Computed values

Task: estimate the PBEsol result for Co₂HfSi₂ [I4/mmm].
Answer: lattice parameter a 3.689 angstrom, lattice parameter c 9.523 angstrom, mass per unit volume 9.034 g/cc, mean distance to the closest neighbouring atom 2.342 angstrom and mean bond length at the Hf site for 16-fold coordination 2.932 angstrom

Task: estimate the HSE06+D3(BJ) result for sodium hydrogen difluoride [R3̄m].
Answer: theoretical E_g (direct) 9.302 eV

Q: What does RPBE give for ZnGeN2 [R-3m] (+2.4% biaxial strain in the (0001) plane, other dimensions held)?
A: The hole effective mass (harmonic mean over directions) is 0.671 m₀, the E(ε) − E(0) is 16.42 meV/atom and the avg. in-plane stress (+ = tension) is 10.39 GPa.

Task: estimate the PET-OMAD-S (machine-learned potential) result for K₃Li₅S₄ [P4̄3m] (remark: doubtful: the cell and its end members may not have kept one structure).
Answer: enthalpy of mixing ΔH_mix from the Fm3̄m end members Li₂S and K₂S 218.6 meV/atom

Q: What does HSE06 give for KLiSe [P4/nmm]?
A: The theoretical E_g (direct) is 3.542 eV.

Task: estimate the WC result for fluoroperovskite cesium calcium fluoride (at 2 GPa).
Answer: theoretical E_g (direct) 7.323 eV

Q: What does HSE06@PBE give for NaP₃ [R3̄m]?
A: The theoretical E_g (direct) is 1.246 eV.

Task: estimate the mBJ result for CdZn2SSe2 [I-4m2].
Answer: theoretical bandgap energy 2.56 eV

Task: estimate the PBEsol result for stannite Cu2ZnGeS4 [I-42m].
Answer: volume per atom 18.2 Å3/atom

Task: estimate the PBEsol result for NiAs-type nickel(II) telluride.
Answer: elastic stiffness coefficient c33 176.8 GPa, elastic stiffness coefficient c44 31.81 GPa, direction-averaged ω_p 6.015 eV, intraband plasma frequency ω_p (E ∥ ab) 5.623 eV, ω_p ∥ c 6.729 eV and directionally averaged resistivity–mean free path product 8.013 10⁻¹⁶ Ω m²

Q: What does PET-OMAD-S (machine-learned potential) give for CuAg₃O₂ [R3̄m]?
A: The enthalpy of mixing ΔH_mix from the Pn3̄m end members Cu₂O and Ag₂O is -21.69 meV/atom.

Q: What does PBEsol give for Sr5Pb3 [I4/mmm] (remark: doubtful: the cell and its end members may not have kept one structure)?
A: The alloy formation energy referenced to the Fm3̄m phases of strontium and lead is -370.3 meV/atom.